DFT results

PBEsol on HSE06 geometries gives a nitrogen antisite on the gallium site in wurtzite GaN (charge -1, spin 1/2, about Cs symmetry, nucleus: Ga with 4 N at 1.93 to 2.14 Å, 3.08 Å from the atom with the most spin, mean of 2 alike) (remark: the isotropic part lacks core polarization) an isotropic hf interaction constant a of ⁶⁹Ga of 24.4 MHz and an axial hyperfine coupling constant b of ⁶⁹Ga (with A∥ = a + 2b) of 1.88 MHz.